Simulation summary

a HfC (100) (Fm-3m)/Lu2Si2O7 (110) (C2/m) stack was studied in r2SCAN+rVV10, where its closest atomic contact across the interface equals 2.19 angstrom and its interface dipole Δ equals 0.532 eV.
Within DFT (r2SCAN), TiGe2 on BP(001) is found to have a γ_int of 1.20 J/m2.
a MgSe (100) (Fm-3m)/MgO2H2 (0001) (P-3m1) stack was studied in r2SCAN+rVV10, where its interface separation energy equals 0.298 J/m2, its closest atomic contact across the interface equals 2.61 angstrom and its interface dipole Δ equals 0.314 eV.
a-Al2O3 covered by Cr was studied in DFT (r2SCAN) (remark: a learned potential made the glass), where its work function Φ of the detached electrode equals 3.96 eV and its unrelaxed interfacial separation energy per unit area equals 2.81 J/m2.
Cu2CdSiTe4 (001) (I-42m) with a Cu2CdGeTe4 (001) (I-42m) overlayer was studied in r2SCAN+rVV10 with HSE06 band edges, where its valence band offset of Cu2CdGeTe4 with respect to Cu2CdSiTe4 equals 0.161 eV and its conduction band offset of Cu2CdGeTe4 with respect to Cu2CdSiTe4 equals -0.454 eV.
Ti3TlC (Pm-3m) was studied in DFT (r2SCAN), where its mean atomic volume equals 15.3 Å^3/atom.
Within r2SCAN+rVV10 with HSE06 band edges, R-3m Bi4Se3(0001) on Fm-3m HfO2(111) (remark: this method failed a lab check: a barrier's change between two metals on one substrate) is found to have a φBn of 1.54 eV and a φBp of 3.89 eV.
Within r2SCAN+rVV10 with HSE06 band edges, AlGaAs2 (100) (P-4m2) [zincblende (110)] with a Pb2O3 (100) (P21/c) overlayer is found to have a valence band offset of Pb2O3 with respect to AlGaAs2 of -1.61 eV and a conduction band offset of Pb2O3 with respect to AlGaAs2 of -1.37 eV.
Within DFT (r2SCAN), Ir3Ca on amorphous HfO2 (remark: a learned potential made the glass; this method failed a lab check: effective work function on HfO₂) is found to have an effective metal work function of 3.50 eV.
a bilayer with HfSe3 on top of ZrNCl was studied in r2SCAN+rVV10 with HSE06 band edges, where its conduction band offset of HfSe3 with respect to ZrNCl equals -0.0899 eV.
NaInSe2 (01-12) (R-3m) with a Cu2ZnSiS4 (010) (Pmn21) overlayer was studied in r2SCAN+rVV10 with HSE06 band edges, where its valence band offset of Cu2ZnSiS4 with respect to NaInSe2 equals 1.14 eV and its conduction band offset of Cu2ZnSiS4 with respect to NaInSe2 equals 2.06 eV.
a CuInTe2 (110) (I-42d)/InAs (110) (F-43m) stack was studied in r2SCAN+rVV10, where its interface separation energy equals 1.14 J/m2, its closest atomic contact across the interface equals 2.34 angstrom and its interface dipole Δ equals 0.0363 eV.
Within r2SCAN+rVV10, a PdSb2 (110) (Pa-3)/ZnS (110) (F-43m) stack (remark: this method failed a lab check: work of separation) is found to have an interface separation energy of 0.892 J/m2.
Within hybrid DFT (HSE06), GaGeO3 (P-31m) is found to have a HSE06 Fermi surface complexity factor for electrons of 1, a HSE06 electron effective mass along the lightest direction of 0.25 m_e, a HSE06 electron effective mass along the heaviest direction of 0.34 m_e, an assured electron Fermi-surface complexity factor Nv*K* at the HSE06 level of 1, an assured HSE06 electron DOS effective mass of 0.30 m_e and a minimum direct CB1–CB2 splitting near the CBM (HSE06, up to 5 eV) of 3.16 eV.
Within r2SCAN+rVV10 with HSE06 band edges, Cmce BaB2Se6(001) on Fm-3m Mg2Sn(110) is found to have a valence band offset of BaB2Se6 with respect to Mg2Sn of -1.22 eV and a conduction band offset of BaB2Se6 with respect to Mg2Sn of 1.33 eV.
Au(111) on YAlO3(010) (orthorhombic perovskite structure) was studied in r2SCAN+rVV10, where its interfacial distance equals 1.80 angstrom.